Calculated properties

[PBEsol] antipolar orthorhombic (Pbca) Hf0.5Zr0.5O2 with Ce on 6.25% of the cation sites, clamped to the polar phase's (111) plane at +1% biaxial strain, in its own lowest orientation, one quasi-random Hf15Zr15Ce2O64 cell (remark: not checked against measurements): pseudocubic lattice parameter, shortest axis = 5.070 Å, intermediate-length cell edge in the pseudocubic setting = 5.100 Å, long-axis lattice parameter of the pseudocubic cell = 5.271 Å
[r2SCAN+rVV10] Bi-doped tetragonal (P42/nmc) Hf0.5Zr0.5O2 with Bi on 12.5% of cation sites and compensating vacancies on 3.12% of O sites, stress-free, one quasi-random Hf14Zr14Bi4O62 cell (remark: not checked against measurements; the tetragonal cell is distorted, and is tetragonal only on average): pseudocubic lattice parameter, shortest axis = 5.115 Å, intermediate-length cell edge in the pseudocubic setting = 5.129 Å, long-axis lattice parameter of the pseudocubic cell = 5.222 Å
[PBEsol] oxygen-deficient antipolar Pbca HfO2 with cation fractions of 6.25% Al and 3.12% Si compensated by vacancies at 1.56% of the oxygen positions, stress-free, one quasi-random Hf29Al2SiO63 cell (remark: not checked against measurements): pseudocubic lattice parameter, shortest axis = 4.988 Å, intermediate-length cell edge in the pseudocubic setting = 5.031 Å, long-axis lattice parameter of the pseudocubic cell = 5.162 Å
[r2SCAN+rVV10] Sc-doped tetragonal (P42/nmc) HfO2 with Sc on 6.25% of cation sites and compensating vacancies on 1.56% of O sites, clamped to the polar phase's (111) plane at -2% biaxial strain, in its own lowest orientation, one quasi-random Hf30Sc2O63 cell (remark: not checked against measurements; the tetragonal cell is distorted, and is tetragonal only on average): pseudocubic lattice parameter, shortest axis = 5.057 Å, intermediate-length cell edge in the pseudocubic setting = 5.061 Å, long-axis lattice parameter of the pseudocubic cell = 5.180 Å
[PBEsol] monoclinic (P21/c) HfO2 with Y on 3.12% of the cation sites and Nb on 3.12% of the cation sites, stress-free, one quasi-random Hf30YNbO64 cell (remark: not checked against measurements): pseudocubic lattice parameter, shortest axis = 5.103 Å, intermediate-length cell edge in the pseudocubic setting = 5.180 Å, long-axis lattice parameter of the pseudocubic cell = 5.275 Å
[r2SCAN+rVV10] HfO2 + 3.12 at.% Ca (cation basis), orthorhombic Pbca, antipolar, with 1.56% of O sites empty to balance the dopant charge, clamped to the polar phase's (001) plane at +1% biaxial strain, in its own lowest orientation, one quasi-random Hf31CaO63 cell (remark: not checked against measurements): pseudocubic lattice parameter, shortest axis = 4.968 Å, intermediate-length cell edge in the pseudocubic setting = 5.071 Å, long-axis lattice parameter of the pseudocubic cell = 5.288 Å
[LDA] tetragonal Hf0.5Zr0.5O2 (P42/nmc) whose cation sites are 3.12% Gd and 3.12% Ga and whose O sites are 1.56% vacant for charge compensation, stress-free, one quasi-random Hf15Zr15GdGaO63 cell (remark: not checked against measurements): pseudocubic lattice parameter, shortest axis = 5.025 Å, intermediate-length cell edge in the pseudocubic setting = 5.029 Å, long-axis lattice parameter of the pseudocubic cell = 5.103 Å
[HSE06] tetragonal (P42/nmc) HfO2 with La on 3.12% of the cation sites and F on 1.56% of the anion sites, stress-free, one quasi-random Hf31LaO63F cell (remark: not checked against measurements; the tetragonal cell is distorted, and is tetragonal only on average): pseudocubic lattice parameter, shortest axis = 5.091 Å, intermediate-length cell edge in the pseudocubic setting = 5.108 Å, long-axis lattice parameter of the pseudocubic cell = 5.235 Å
[r²SCAN] P21/c monoclinic phase of HfO2 with Yb dopants at 6.25% of cation sites and charge-neutralizing O vacancies at 1.56% of sites, stress-free, one quasi-random Hf30Yb2O63 cell (remark: not checked against measurements): pseudocubic lattice parameter, shortest axis = 5.132 Å, intermediate-length cell edge in the pseudocubic setting = 5.193 Å, long-axis lattice parameter of the pseudocubic cell = 5.304 Å
[LDA] Ta/N co-doped ZrO2 (antipolar o-phase, Pbca, 3.12% Ta on cation sites, 1.56% N on anion sites), stress-free, one quasi-random Zr31TaO63N cell (remark: not checked against measurements): pseudocubic lattice parameter, shortest axis = 4.983 Å, intermediate-length cell edge in the pseudocubic setting = 5.029 Å, long-axis lattice parameter of the pseudocubic cell = 5.206 Å
[r²SCAN] tetragonal (P42/nmc) ZrO2 with Sc on 6.25% of the cation sites and compensating vacancies on 1.56% of the O sites, clamped to the polar phase's (111) plane at -3% biaxial strain, in its own lowest orientation, one quasi-random Zr30Sc2O63 cell (remark: not checked against measurements; the tetragonal cell is distorted, and is tetragonal only on average): pseudocubic lattice parameter, shortest axis = 5.126 Å, intermediate-length cell edge in the pseudocubic setting = 5.133 Å, long-axis lattice parameter of the pseudocubic cell = 5.282 Å
[LDA] antipolar orthorhombic (Pbca) HfO2 co-doped with 6.25 cat.% La and 6.25 cat.% Ta, stress-free, one quasi-random Hf28La2Ta2O64 cell (remark: not checked against measurements): pseudocubic lattice parameter, shortest axis = 4.989 Å, intermediate-length cell edge in the pseudocubic setting = 5.036 Å, long-axis lattice parameter of the pseudocubic cell = 5.194 Å
[r2SCAN+rVV10] monoclinic (P21/c) Hf0.5Zr0.5O2 with uncompensated vacancies on 1.56% of the O sites, clamped to the polar phase's (001) plane at -2% biaxial strain, in its own lowest orientation, one quasi-random Hf16Zr16O63 cell (remark: not checked against measurements): pseudocubic lattice parameter, shortest axis = 4.939 Å, intermediate-length cell edge in the pseudocubic setting = 5.144 Å, long-axis lattice parameter of the pseudocubic cell = 5.333 Å
[HSE06] Hf0.5Zr0.5O2:Al,Ta (6.25 and 6.25 cat%, respectively) in the monoclinic P21/c phase, stress-free, one quasi-random Hf14Zr14Al2Ta2O64 cell (remark: not checked against measurements): pseudocubic lattice parameter, shortest axis = 5.106 Å, intermediate-length cell edge in the pseudocubic setting = 5.131 Å, long-axis lattice parameter of the pseudocubic cell = 5.311 Å
[r²SCAN] antipolar orthorhombic (Pbca) HfO2 with Gd on 3.12% of the cation sites and Ta on 3.12% of the cation sites, stress-free, one quasi-random Hf30GdTaO64 cell (remark: not checked against measurements): pseudocubic lattice parameter, shortest axis = 5.015 Å, intermediate-length cell edge in the pseudocubic setting = 5.071 Å, long-axis lattice parameter of the pseudocubic cell = 5.235 Å
[r2SCAN+rVV10] Sm-doped tetragonal (P42/nmc) ZrO2 with Sm on 18.8% of cation sites and compensating vacancies on 4.69% of O sites, stress-free, one quasi-random Zr26Sm6O61 cell (remark: not checked against measurements; the tetragonal cell is distorted, and is tetragonal only on average; nearer to cubic than to tetragonal): pseudocubic lattice parameter, shortest axis = 5.167 Å, intermediate-length cell edge in the pseudocubic setting = 5.175 Å, long-axis lattice parameter of the pseudocubic cell = 5.179 Å